Computed values

Na3Sr2CaSb2Bi (Amm2), neutral Na vacancy (site 2 of 2), 36-atom cell / B3LYP / theoretical gap between filled and empty levels 0.000 eV
Ba4GeBr4(0 1 0) surface (#12), 9.5 Å thick / r²SCAN / surface energy 0.40 J/m²
PdSiS3 (C2/m), Au substituting for Pd, 1 in 6 / r2SCANh / theoretical widest gap near the Fermi level 0.887 eV / theoretical gap between filled and empty levels 0.747 eV / net spin moment of the cell 1 μB / largest spin moment on one atom 0.335 μB
NbRu3(0001) surface (#194), 6.5 Å thick / rev-vdW-DF2 (remark: doubtful: it includes the strain energy of another functional's geometry) / surface energy 2.65 J/m²
Pt3S4 (Pm-3n) / GGA-PBEsol / energy of formation -0.16 eV per atom
In3AlPSb3 (#160) / r2SCAN+rVV10 (remark: doubtful: it includes the strain energy of another functional's geometry) / energy of formation -0.20 eV per atom
L21 TaNi2Al / HSE06 / density of states within about 0.2 eV of the Fermi level 0.363 states/eV per atom / mean Fermi velocity 5.316 10⁵ m/s
GeSc2Te4 (I-4m2), (100) surface, 5.9 Å film / PET-MAD-S 1.6 (machine-learned potential) / surface energy 0.19 J/m²
BaMnS2O8 (R-3) / DSH / theoretical widest gap near the Fermi level 8.986 eV / theoretical gap between filled and empty levels 8.986 eV / largest spin moment on one atom 4.579 μB
Ti3Ta4SiC4 (#156), Hf substituting for Ta (site 1 of 4), 1 out of 16 / GGA-PBEsol / substitution energy -0.33 eV
Ir3Rh, (111) slab, roughly 9 Å in thickness, outermost Rh sites occupied by Fe / HISS (remark: doubtful) / net moment 0.63 μB per atom
RbAlS2 (#40) / HSE06 / theoretical band gap 4.18 eV
Y2CuAl3(11-20) surface (#156), 6.6 Å thick / HISS / work function 3.94 eV
Pt4GeSi (#123) / BEEF-vdW / density of states within about 0.4 eV of the Fermi level 0.288 states/eV per atom
Pd8Al7Ga (#227), long dopant–dopant distance / vdW-DF2 (remark: doubtful: it includes the strain energy of another functional's geometry) / interaction energy of the pair (negative for attraction) 0.019 eV
SrMgSi4 (#191) / MS2 / density of states within about 0.4 eV of the Fermi level 0.416 states/eV per atom